Task: estimate the r²SCAN result for PtAl2 [Fm-3m] (fluorite phase, relaxed tensile test along [111], constant confining pressure of 8 GPa, σ and ε referenced to the hydrostatically compressed crystal).
Answer: dilatation at 1% applied strain in tension 0.3 %, dilatation at 2.5% applied strain in tension 0.6 %, dilatation at 5% applied strain in tension 1.2 % and dilatation at 7.5% applied strain in tension 1.7 %

Task: estimate the ωB97X-D3(BJ) result for the transition state of the gas-phase ligand metathesis of ZrCl4 with BBr3 yielding ZrBrCl3 and BBr2Cl (singlet PES, step 1/2).
Answer: absolute frequency of the imaginary mode 166 cm-1 and Hirshfeld charge of the first reactant fragment -0.06 e